{"compound": "α-cristobalite SiO2(101) surface with 4.9 Si-H groups per nm²", "system": "bis(ethylbenzene)molybdenum adsorbed, 1.63 nm² cell, gas at 10 Pa", "method": "transition-state theory on ωB97M-V//r²SCAN+rVV10", "remark": "not checked against measurements", "log10 of the equilibrium fractional coverage of the molecular (non-dissociated) precursor state at 250 °C, ignoring its reactions": -8.2}
{"compound": "amorphous Si3N4 with 4.3×10¹⁴ cm⁻² NH2 and 4.3×10¹⁴ cm⁻² NH", "system": "(cyclopentadienyl)tris(dimethylamido)hafnium adsorbed, 1.16 nm² cell, gas at 10 Pa", "method": "transition-state theory on rev-vdW-DF2//r²SCAN+rVV10", "remark": "not checked against measurements; a lower, reacted state exists; one patch of a glass that a learned potential made; the slab has a lower form", "log10 of the equilibrium fractional coverage of the molecular (non-dissociated) precursor state at 250 °C, ignoring its reactions": -7.0}
{"compound": "clean amorphous Al2O3", "system": "tricarbonyl(trimethylenemethane)ruthenium adsorbed, 1.11 nm² cell, gas at 10 Pa", "method": "transition-state theory on r²SCAN+rVV10", "remark": "one patch of a glass that a learned potential made; the adsorbed molecule has a nearly broken bond", "log10 of the equilibrium fractional coverage of the molecular (non-dissociated) precursor state at 250 °C, ignoring its reactions": -1.5}
{"compound": "clean (110) facet of W", "system": "H2 adsorbed on a full inhibitor layer of aniline (bound by aniline → C6H6N* + ½ H2; 2.7 per nm²), 1.48 nm² cell, gas at 10 Pa", "method": "transition-state theory on optB88-vdW//r²SCAN+rVV10", "remark": "r2SCAN+rVV10 missed its lab check on layers' densities and losses", "log10 of the equilibrium fractional coverage of the molecular (non-dissociated) precursor state at 250 °C, ignoring its reactions": -7.4}
{"compound": "clean (111) facet of Cu", "system": "dimethylbis(methylcyclopentadienyl)hafnium adsorbed on a full inhibitor layer of aniline (bound by aniline → C6H6N* + ½ H2; 5.4 per nm²), 1.48 nm² cell, gas at 10 Pa", "method": "transition-state theory on r²SCAN+rVV10", "remark": "not checked against measurements; with estimated vibrations", "log10 of the equilibrium fractional coverage of the molecular (non-dissociated) precursor state at 250 °C, ignoring its reactions": -10.4}
{"compound": "2×1 reconstruction of Si(100) with one NH2 and one H coadsorbed on each dimer and NH2 at the same end of every dimer in a row", "system": "HfCl4 adsorbed, 1.18 nm² cell, gas at 10 Pa", "method": "transition-state theory on HSE06-D3(BJ)//r²SCAN+rVV10", "remark": "not checked against measurements", "log10 of the equilibrium fractional coverage of the molecular (non-dissociated) precursor state at 250 °C, ignoring its reactions": 0.0}
{"compound": "amorphous HfO2 with 6.7 OH per nm²", "system": "bis(tert-butylimido)bis(dimethylamido)molybdenum adsorbed, 2.39 nm² cell, gas at 10 Pa", "method": "transition-state theory on ωB97M-V//r²SCAN+rVV10", "remark": "not checked against measurements; one patch of a glass that a learned potential made", "log10 of the equilibrium fractional coverage of the molecular (non-dissociated) precursor state at 250 °C, ignoring its reactions": -2.7}
{"compound": "distorted cubic TaN(100), bare", "system": "MoCl5 adsorbed on a full inhibitor layer of bis(dimethylamino)dimethylsilane (bound by SiMe2(NMe2)2 → SiC4H12N* + C2H6N*; 1.3 per nm²), less one molecule per cell,, 1.54 nm² cell, gas at 10 Pa", "method": "transition-state theory on rev-vdW-DF2//r²SCAN+rVV10", "remark": "not checked against measurements; its electronic state is in doubt; the ideal slab's distortion is peculiar to this cell; with estimated vibrations", "log10 of the equilibrium fractional coverage of the molecular (non-dissociated) precursor state at 400 °C, ignoring its reactions": 0.0}
{"compound": "amorphous TiO2 with 4.1 OH/nm² after O-H* + Ru(dmpd)2 → O-Ru(dmpd)* + Hdmpd", "system": "H2 adsorbed, 1.46 nm² cell, gas at 10 Pa", "method": "transition-state theory on optB88-vdW//r²SCAN+rVV10", "remark": "not checked against measurements; one patch of a glass that a learned potential made; the precursor's own reaction is doubtful", "log10 of the equilibrium fractional coverage of the molecular (non-dissociated) precursor state at 250 °C, ignoring its reactions": -7.5}
{"compound": "bare TiN(100) surface", "system": "trimethylindium adsorbed on a full inhibitor layer of aniline (bound by aniline → C6H6N* + ½ H2; 4.5 per nm²), less one molecule per cell,, 1.78 nm² cell, gas at 10 Pa", "method": "transition-state theory on r²SCAN+rVV10", "remark": "not checked against measurements; with estimated vibrations", "log10 of the equilibrium fractional coverage of the molecular (non-dissociated) precursor state at 250 °C, ignoring its reactions": -4.6}
{"compound": "clean (0001) facet of Ru", "system": "bis(cyclopentadienyl)dimethylhafnium adsorbed on a full inhibitor layer of acetic acid (bound by AcOH → C2H3O2* + ½ H2; 7.6 per nm²), less one molecule per cell,, 1.57 nm² cell, gas at 10 Pa", "method": "transition-state theory on r²SCAN+rVV10", "remark": "not checked against measurements; with estimated vibrations", "log10 of the equilibrium fractional coverage of the molecular (non-dissociated) precursor state at 250 °C, ignoring its reactions": -10.0}
{"compound": "hydroxylated monoclinic ZrO2 (-111) surface with a bridging OH density of 4.5 nm⁻²", "system": "(benzene)(1,3-cyclohexadiene)ruthenium adsorbed, 1.33 nm² cell, gas at 10 Pa", "method": "transition-state theory on HSE06-D3(BJ)//r²SCAN+rVV10", "remark": "not checked against measurements", "log10 of the equilibrium fractional coverage of the molecular (non-dissociated) precursor state at 250 °C, ignoring its reactions": -3.5}
{"compound": "clean (110) facet of Mo", "system": "MoCl5 adsorbed on a full inhibitor layer of octylphosphonic acid (bound by OctPO3H2 → PC8H18O3* + ½ H2; 5.9 per nm²), less one molecule per cell,, 1.54 nm² cell, gas at 10 Pa", "method": "transition-state theory on rev-vdW-DF2//r²SCAN+rVV10", "remark": "not checked against measurements; each molecule is taken to wait as the bound ion; the adsorbed precursor is ionized, so this holds only at about one per cell; the reference layer relaxed to a lower form; with estimated vibrations", "log10 of the equilibrium fractional coverage of the molecular (non-dissociated) precursor state at 400 °C, ignoring its reactions": -3.5}
{"compound": "clean (110) facet of Ta", "system": "MoCl5 adsorbed on a full inhibitor layer of aniline (bound by aniline → C6H6N* + ½ H2; 2.4 per nm²), 1.23 nm² cell, gas at 10 Pa", "method": "transition-state theory on optB88-vdW//r²SCAN+rVV10", "remark": "not checked against measurements; the adsorbed precursor is ionized, so this holds only at about one per cell; with estimated vibrations", "log10 of the equilibrium fractional coverage of the molecular (non-dissociated) precursor state at 400 °C, ignoring its reactions": 0.0}
{"compound": "hydroxylated h-La2O3(0001) with 10.0 OH nm⁻²", "system": "tetrakis(dimethylamido)hafnium adsorbed, 1.20 nm² cell, gas at 10 Pa", "method": "transition-state theory on r²SCAN+rVV10", "remark": "not checked against measurements; includes a rearrangement of the surface; the slab has a lower form; the surface has many forms, and lower ones may exist", "log10 of the equilibrium fractional coverage of the molecular (non-dissociated) precursor state at 250 °C, ignoring its reactions": -2.1}
{"compound": "clean (010) surface of orthorhombic NiSi (Pnma, b < a and b < c)", "system": "MoF6 adsorbed, 1.13 nm² cell, gas at 10 Pa", "method": "transition-state theory on r²SCAN+rVV10", "remark": "not checked against measurements; a lower, reacted state exists; the adsorbed molecule has a nearly broken bond; the slab has a lower form", "log10 of the equilibrium fractional coverage of the molecular (non-dissociated) precursor state at 250 °C, ignoring its reactions": 0.0}
{"compound": "clean (111) facet of Rh", "system": "tetrakis(dimethylamido)hafnium adsorbed on a full inhibitor layer of (dimethylamino)trimethylsilane (bound by SiMe3(NMe2) → SiC5H14N* + ½ H2; 2.0 per nm²), 0.99 nm² cell, gas at 10 Pa", "method": "transition-state theory on rev-vdW-DF2//r²SCAN+rVV10", "remark": "not checked against measurements; its electronic state is in doubt; r2SCAN+rVV10's magnetism here may be an artefact; with estimated vibrations", "log10 of the equilibrium fractional coverage of the molecular (non-dissociated) precursor state at 250 °C, ignoring its reactions": -7.8}
{"compound": "CoSi2(111) (bare, Si-Co-Si termination)", "system": "aniline adsorbed, 1.10 nm² cell, gas at 10 Pa", "method": "transition-state theory on r²SCAN+rVV10", "remark": "not checked against measurements", "log10 of the equilibrium fractional coverage of the molecular (non-dissociated) precursor state at 250 °C, ignoring its reactions": -2.2}
{"compound": "bare Ir(111)", "system": "MoCl5 adsorbed on a full inhibitor layer of aniline (bound by aniline → aniline*; 1.3 per nm²), 1.59 nm² cell, gas at 10 Pa", "method": "transition-state theory on r²SCAN+rVV10", "remark": "not checked against measurements; with estimated vibrations", "log10 of the equilibrium fractional coverage of the molecular (non-dissociated) precursor state at 400 °C, ignoring its reactions": 0.0}
{"compound": "OH-terminated wz-CoO(0001), 5.7 bridge-bonded OH per nm², a model for cobalt's native oxide", "system": "MoCl5 adsorbed on a full inhibitor layer of 3-hexyne (bound by hexyne + H* → C6H11*; 2.8 per nm²), less one molecule per cell,, 1.40 nm² cell, gas at 10 Pa", "method": "transition-state theory on optB88-vdW//r²SCAN+rVV10", "remark": "not checked against measurements; this method nearly closes the oxide's gap; with estimated vibrations", "log10 of the equilibrium fractional coverage of the molecular (non-dissociated) precursor state at 400 °C, ignoring its reactions": 0.0}
{"compound": "Si0.5Ge0.5(100) with OH on each dimer's Si and H on its Ge, on alternate sides of the row", "system": "HfCl4 adsorbed, 1.22 nm² cell, gas at 10 Pa", "method": "transition-state theory on optB88-vdW//r²SCAN+rVV10", "remark": "not checked against measurements; one random arrangement of the alloy", "log10 of the equilibrium fractional coverage of the molecular (non-dissociated) precursor state at 250 °C, ignoring its reactions": -2.4}
{"compound": "disordered RuO2/Ru(0001) with 3.8 OH nm⁻², a stand-in for ruthenium's native oxide", "system": "bis(ethylcyclopentadienyl)ruthenium adsorbed on a full inhibitor layer of butylphosphonic acid (bound by BuPO3H2 + OH* → PC4H10O3* + H2O; 3.8 per nm²), less one molecule per cell,, 1.57 nm² cell, gas at 10 Pa", "method": "transition-state theory on optB88-vdW//r²SCAN+rVV10", "remark": "not checked against measurements; its electronic state is in doubt; one patch of a glass that a learned potential made; the reference layer relaxed to a lower form; with estimated vibrations", "log10 of the equilibrium fractional coverage of the molecular (non-dissociated) precursor state at 250 °C, ignoring its reactions": -3.2}
{"compound": "amorphous Si2N2O surface terminated with 1.7 NH2, 3.4 OH and 3.4 NH groups per nm²", "system": "(1-ethyl-1,4-cyclohexadiene)(ethylbenzene)ruthenium adsorbed, 1.18 nm² cell, gas at 10 Pa", "method": "transition-state theory on HSE06-D3(BJ)//r²SCAN+rVV10", "remark": "not checked against measurements; one patch of a glass that a learned potential made; the slab has a lower form", "log10 of the equilibrium fractional coverage of the molecular (non-dissociated) precursor state at 250 °C, ignoring its reactions": -4.8}
{"compound": "bare Pt(111)", "system": "MoCl5 adsorbed on a full inhibitor layer of butanal (bound by butanal → C4H7O* + ½ H2; 5.4 per nm²), 1.67 nm² cell, gas at 10 Pa", "method": "transition-state theory on optB88-vdW//r²SCAN+rVV10", "remark": "not checked against measurements; the adsorbed precursor is ionized, so this holds only at about one per cell; the reference layer relaxed to a lower form; with estimated vibrations", "log10 of the equilibrium fractional coverage of the molecular (non-dissociated) precursor state at 400 °C, ignoring its reactions": -6.2}